{"compound": "Ti4MoGeSi2", "space_group": "Imm2, orthorhombic", "system": "+1.2% (001) biaxial strain", "method": "r²SCAN", "longest Si bond length in the first coordination shell [Å]": 2.908, "strain perpendicular to the (001) plane [%]": -1.325}